r2SCAN predicts that tetragonal Gd1 La1 O2 Os2 P2 in P4mm, #99 has a net magnetic moment μ of 0.00 μ_B/atom.
r2SCAN gives tetragonal intermetallic SrGa2Sn2 in I4/mmm, #139 an avg. Bader charge (Sr) of 1.42 e, an avg. Bader charge (Ga) of -0.26 e and an avg. Bader charge (Sn) of -0.45 e.
r2SCAN gives orthorhombic intermetallic LaYAg in Cmcm, #63 a number of electrons in occupied 4d states per Ag atom of 9.7 and a DOS-weighted average of E − E_F over occupied Ag 4d states of -5.04 eV.
r2SCAN+rVV10 predicts that tetragonal CdZnTe2 (cadmium zinc telluride) in P-4m2, #115 has a number of electrons in occupied 5p states per Te atom of 5.1 and a normalized first moment of the occupied Te 5p projected density of states about the VBM of -2.26 eV.
r2SCAN gives orthorhombic Ag2 Br2 F1 in Pnma, #62 an imaginary part of the interband dielectric function at 3 eV of 0.41 and an imaginary part of the interband dielectric function at 5 eV of 2.0.
HSE06 predicts that CON6 in Pnma has a theoretical band gap of 4.94 eV.
r2SCAN predicts that the 121Sb Mössbauer spectrum of Au3Ge2Sb2 in C2/m has a δ_IS (Sb, rel. to InSb) of -2.92 mm/s, a nuclear quadrupole coupling constant of antimony of -3.71 mm/s, an EFG tensor eigenvalue V_zz for Sb of 8.46 ×10²¹ V/m² and an asymmetry parameter of the electric field gradient at Sb of 0.16.
r2SCAN predicts that WMo3Fe8 in P3m1 has a Fermi-level density of states of 0.69 per eV per atom.
r2SCAN predicts that tetragonal intermetallic CaMg4In15 in P4/mmm, #123 has an average QTAIM atomic volume of Ca of 14.6 Å³, an average QTAIM atomic volume of Mg of 8.4 Å³ and an average QTAIM atomic volume of In of 29.6 Å³.
r2SCAN predicts that orthorhombic Ba4Zn3Si (barium zinc silicide) in Pmm2, #25 has an EFG tensor eigenvalue V_zz for Si of -1.96 ×10²¹ V/m² and an asymmetry parameter of the electric field gradient at Si of 0.72.
r2SCAN gives rhombohedral intermetallic PtCuAg2 in R3m, #160 a distance between the nearest platinum and copper atoms of 2.62 Å, a distance between the nearest copper and silver atoms of 2.70 Å and an Ag–Ag nearest-neighbor distance of 2.79 Å.
r2SCAN predicts that BaRhIn4 in Cmcm has an avg. Bader charge (Ba) of 1.15 e, an avg. Bader charge (Rh) of -1.05 e and an avg. Bader charge (In) of -0.03 e.
r2SCAN predicts that hexagonal intermetallic Zr3RuIr2Ga3 in P-62m, #189 has a distance between the nearest ruthenium and gallium atoms of 2.60 Å, a distance between the nearest iridium and gallium atoms of 2.69 Å and a distance between the nearest zirconium and iridium atoms of 2.80 Å.
r2SCAN predicts that orthorhombic intermetallic Sc2AuAl3 in Pmm2, #25 has an E_f of -0.63 eV/atom.
r2SCAN predicts that rhombohedral Na1 O8 P2 Ru1 in R-3, #148 has a net magnetic moment μ of 0.00 μ_B/atom.
r2SCAN gives hexagonal intermetallic YScAl6 in P-6m2, #187 a V/N of 18.4 Å³/atom.
r2SCAN + spin-orbit coupling gives orthorhombic I1 O8 Sc2 Y1 in Cmmm, #65 a valence-band spin splitting Δ_v of 0.00 meV, a linear spin-splitting coefficient for holes of 0.00 eV Å, a conduction-band spin splitting Δ_c of 0.00 meV and a conduction-band spin-splitting coefficient α of 0.00 eV Å.
r2SCAN gives Ta2V3Cr in R-3m a real part of the dielectric function at 633 nm of 5.3 and an optical dielectric constant (imaginary part, 633 nm) of 43.
r2SCAN predicts that orthorhombic Ti2NbSi6 (titanium niobium silicide) in C222, #21 has a number of electrons in occupied 3d states per Ti atom of 3.1, a DOS-weighted average of E − E_F over occupied Ti 3d states of -1.82 eV, a number of electrons in occupied 4d states per Nb atom of 4.6, a DOS-weighted average of E − E_F over occupied Nb 4d states of -2.63 eV, a number of electrons in occupied 3p states per Si atom of 2.7 and a DOS-weighted average of E − E_F over occupied Si 3p states of -3.88 eV.
r2SCAN+U gives monoclinic Be2MnF6 (beryllium manganese fluoride) in C2/c, #15 a magnetic moment at the Mn site of 4.19 μ_B.
r2SCAN+rVV10 gives monoclinic NaVTe2 (sodium vanadium telluride) in C2/m, #12 a V/N of 25.9 Å³/atom.
r2SCAN predicts that orthorhombic intermetallic DyRhZn in Pnma, #62 has an E_f of -0.79 eV/atom.
r2SCAN gives orthorhombic CeYbS3 (cerium ytterbium sulfide) in Cmcm, #63 a Ce 5d PDOS at E_F (states/eV/Ce atom) of 0.068, a Ce 4f PDOS at E_F (states/eV/Ce atom) of 4.28, an Yb 5d PDOS at E_F (states/eV/Yb atom) of 0.049, an Yb 4f PDOS at E_F (states/eV/Yb atom) of 3.20 and a S 3p PDOS at E_F (states/eV/S atom) of 0.10.
r2SCAN predicts that PbPtNpO6 in P-31c has a density of states effective mass for electrons of 24 m_0, a N_c at 300 K of 2.9e+21 per cm³, an energy separation to the next conduction band of the same spin of 0.00 eV, a m_h* of 2.0 m_0, an effective hole mass for density of states calculations of 4.4 m_0 and an effective density of states in the valence band at 300 K of 2.3e+20 per cm³.
r2SCAN+rVV10 gives orthorhombic TaRuS4 (tantalum ruthenium sulfide) in Amm2, #38 (remark: elastically unstable) an elastic constant C44 of -5.3 GPa, an elastic constant C55 of 64.0 GPa and an elastic constant C66 of 26.3 GPa.
r2SCAN predicts that tetragonal intermetallic ScNiIrGa in I-4m2, #119 has a B_0 of 174 GPa.
r2SCAN+rVV10 predicts that orthorhombic Cs2TlAgBr4 (cesium thallium silver bromide) in Cmcm, #63 has a distance between the nearest silver and bromine atoms of 2.63 Å, a distance between the nearest thallium and bromine atoms of 3.23 Å and a distance between the nearest cesium and bromine atoms of 3.54 Å.
r2SCAN gives monoclinic Ca1 Cu6 Ga3 O21 Sr6 Y2 in Cc, #9 an O 2p PDOS at E_F (states/eV/O atom) of 0.084.
HSE06 predicts that trigonal TlDyCdCl6 (thallium dysprosium cadmium chloride) in P-31c, #163 (remark: 4f levels left out) has a theoretical smallest direct band-gap energy E_g,dir of 4.67 eV, a theoretical energy gap including spin-orbit interaction of 4.62 eV and a theoretical direct band gap with SOC of 4.62 eV.
r2SCAN predicts that UCoGe in Pnma has an avg. Bader charge (U) of 1.36 e, an avg. Bader charge (Co) of -0.50 e and an avg. Bader charge (Ge) of -0.86 e.
r2SCAN predicts that Zr6IrAl2 in P-62m has a mean interband ε″ (800–2500 nm) of 31.
r2SCAN+U predicts that orthorhombic Rb2UBr5 (rubidium uranium bromide) in Pnma, #62 has a formation energy relative to the convex hull of 0.0 meV/atom and a crystal density of 4.75 g/cm3.